triclinic HfNb$_{3}$AuIn (space group P1) / GGA-PBEsol / D(E) averaged from about 0.4 eV below to about 0.4 eV above E$_{F}$: 0.778 states/eV per atom / modulus of rigidity (Hill average): 54.14 GPa / Hill Young's modulus E$_{H}$: 145.5 GPa / Poisson's ratio (Hill): 0.344 / longitudinal wave velocity of the polycrystalline aggregate: 4.436 km/s / polycrystalline shear wave velocity: 2.163 km/s
cubic Mg$_{2}$GeSe$_{4}$ (space group Fd-3m) / PET-MAD-S 1.6 (machine-learned potential) / atomic volume: 23.0 Å³/atom
Ca2Sc3GaTe8 (space group Pm) / r²SCAN / ρ: 4.634 g/cm3 / mean nearest-neighbour distance: 2.801 Å / lattice parameter along the a axis: 6.000 Å / length of lattice vector b: 11.71 Å / cell parameter along the c axis: 7.254 Å / lattice parameter β (conventional cell): 113.3 deg
hexagonal SrCdSi (space group P6$_{3}$/mmc), using the SrAgSi cell parameters / HSE / frequency of the lowest Γ-point optical mode (negative values denote imaginary frequencies): 69.65 1/cm
HfTiO4 (space group I41md), +3.6% uniaxial strain along [001] / HSE / theoretical E$_{g}$^dir: 4.086 eV / strain energy E$_{s}$: 17.60 meV/atom / uniaxial stress σ (positive in tension): 13.35 GPa
ThCr2Si2-type BaRh$_{2}$As$_{2}$ / r²SCAN / D(E) averaged from about 0.2 eV below to about 0.2 eV above E$_{F}$: 0.665 states/eV per atom / polarization-averaged intraband plasma energy: 4.101 eV / ħω_p,ab: 4.178 eV / Drude ħω_p (c-axis component): 3.943 eV / directionally averaged resistivity–mean free path product: 14.70 10⁻¹⁶ Ω m² / basal-plane ρλ: 13.83 10⁻¹⁶ Ω m²
orthorhombic HgZn$_{2}$Te$_{3}$ (space group C222$_{1}$) / HSE / theoretical E$_{g}$^dir: 1.347 eV
W3Ru (space group Immm) / GGA-PBEsol / ΔH$_{f}$: 0.16 eV atom⁻¹
tetragonal Mg$_{2}$AgGaTe$_{4}$ (space group I-42m) / PET-OMAD-S (machine-learned potential) / second-order elastic constant C$_{44}$: 18.26 GPa / Poisson's ratio (Hill): 0.333 / longitudinal wave velocity of the polycrystalline aggregate: 3.473 km/s / polycrystalline shear wave velocity: 1.737 km/s / θ$_{D}$ from the mean sound velocity: 183.4 K
orthorhombic Pb$_{3}$CdTe$_{4}$ (space group Pmmm), +2% isotropic strain within the (001) plane / GFN1-xTB (tight binding) / atomic volume: 30.6 Å³/atom
tetragonal Ag$_{5}$Al (space group P4/mmm), under 1.5 GPa / WC / D(E) averaged from about 0.2 eV below to about 0.2 eV above E$_{F}$: 0.290 states/eV per atom
Ca2CuSnN (space group P4/mmm) / MACE-MPA-0 (machine-learned potential) / ΔH$_{f}$: -0.49 eV atom⁻¹